Calculated properties

r²SCAN+rVV10 with HSE06 band edges gives Pt(111)/LiGaO2(100) an electron barrier of 2.33 eV. r²SCAN+U with HSE06's shift gives 64.9SiO2-19.6Al2O3-15.5La2O3 glass (mol%) (remark: a learned potential made the glass) a calculated Tauc gap of 6.386 eV and a refractive index at 633 nm of 1.668. r²SCAN+rVV10 predicts that trigonal GeO2(10-10)/orthorhombic Bi2MoO6(120) has a work of separation of 0.63 J/m². r²SCAN+rVV10 gives Na2HgIn2Br6 [C2/m, No. 12] a quadrupole coupling size (Hg) of 37.5 MHz and a highest NQR line (Hg) of 21.2 MHz. DFT (r2SCAN) gives Fe74B21Ta5 glass (remark: a learned potential made the glass; the density missed its lab check) a Young's modulus of 165.804 GPa, a mean coordination by solid-angle shells of 12.110 and a mean bond length by solid-angle shells of 2.482 Å. DFT (r2SCAN) gives Ca4SnP [P4/mmm] a net magnetic moment of 0.0 μB/atom. r²SCAN+U shifted to the HSE06 gap predicts that Cr2SnGeO8 [C2/m, No. 12] has a direct absorption at 589 nm of 15 per μm. DFT (r2SCAN) predicts that Na2Ca3BiO6 [C2/m] has a net magnetic moment of 0.0 μB/atom. r²SCAN+rVV10 gives Bi(0001)/CaF2(110) a spacing of 3.01 Å. r²SCAN+rVV10 predicts that BaPtSb [P63/mmc, No. 194] has a daylight through a 10 nm film of 47 %. r²SCAN+rVV10 with HSE06 band edges gives Mn on Sn's site in Zn2SnSe4 [I-4] a transition level above valence band (+1/0) of 0.27 eV and a transition level below conduction band (+1/0) of 1.50 eV. r²SCAN with HSE06 band edges predicts that Al at the C position in 8H-silicon carbide (on the 2b lattice site, (x, y, z) = (1/3, 2/3, 0.22)) (remark: further charges may be stable) has a transition level above valence band (+3/+1) of 0.88 eV, a transition level below conduction band (+3/+1) of 1.78 eV, a transition level above valence band (+1/0) of 1.44 eV and a transition level below conduction band (+1/0) of 1.22 eV. r²SCAN + SOC predicts that HgRuCl6 [C2/m, No. 12] has an orbital moments (spins along [0.90 0.01 1], Ru) of 0.060 μB and an orbital moments (spins along [−0.02 1 −0.03], Ru) of 0.051 μB. r²SCAN with HSE06 band edges predicts that Ti at the Nb position in Ca2LaNbO6 [Pc, No. 7] (in the growth limit that most favours this defect) has a formation energy with Fermi level at valence band top (charge 0) of 1.48 eV and a formation energy with Fermi level at valence band top (charge -1) of 2.66 eV. r²SCAN+rVV10 with HSE06 band edges gives the orthorhombic CaNb2O4(100)/cubic PbS(100) heterojunction (remark: this method missed its lab check) a conduction offset (film less substrate) of 2.11 eV. DFT (r2SCAN) gives Ba6Rh2Pd [P-31m, No. 162] a field gradient Vzz (Ba) of 6.32 ×10²¹ V/m², a field gradient's asymmetry (Ba) of 0.98, a quadrupole coupling size (Ba) of 36.1 MHz, a highest NQR line (Ba) of 20.7 MHz, a field gradient Vzz (Rh) of -1.69 ×10²¹ V/m² and a field gradient's asymmetry (Rh) of 0.03. HSE06 + SOC predicts that AgMnO4 (silver permanganate) [P21/c, No. 14] has a undoped Seebeck coefficient with scattering by density of states (600 K) of 571 μV/K. DFT (r2SCAN) predicts that Ca2YPt [Amm2, No. 38] has a field gradient Vzz (Pt) of -14.7 ×10²¹ V/m² and a field gradient's asymmetry (Pt) of 0.02. DFT (r2SCAN) gives Mg3Ni2AuIn3 [P-62m, No. 189] a field gradient Vzz (Au) of 17.5 ×10²¹ V/m², a field gradient's asymmetry (Au) of 0.00, a quadrupole coupling size (Au) of 231 MHz and a highest NQR line (Au) of 115 MHz. r²SCAN + SOC predicts that mobile holes (h⁺) in Pd2As [Cmc21, No. 36] (remark: The undoped crystal's own electrons and holes change the coefficient by 10 μV/K or more up to 10²¹ per cm³ at 300 K, up to 10²¹ at 600 K and up to 10²¹ at 900 K, and the second set's often at heavier doping and lower temperature too. Those values, of which some even have their sign reversed, hang on the overlap, and on giving electrons and holes the same relaxation time. r2SCAN can close a real gap. HSE06 gives these bands no gap) has a Seebeck coefficient at 600 K (doping 1e+21 per cm³) of 3 μV/K. DFT (r2SCAN) gives NbPdAu [I4mm] a field gradient Vzz (Au) of -2.86 ×10²¹ V/m², a field gradient's asymmetry (Au) of 0.00, a quadrupole coupling size (Au) of 37.8 MHz and a highest NQR line (Au) of 18.9 MHz. r²SCAN+rVV10 gives monoclinic B4C(010)/SnSe(100) [Pnma] a work of separation of 2.05 J/m² and an interface dipole of 0.80 eV. r²SCAN+rVV10 with HSE06 band edges predicts that a bilayer with BiClTe on top of HfS3 has an electron barrier from the lower sheet into the upper of 0.092 eV. DFT (r2SCAN) predicts that SrAu2(SO4)4 [Fddd, No. 70] has a field gradient Vzz (Au) of 7.55 ×10²¹ V/m² and a field gradient's asymmetry (Au) of 0.45.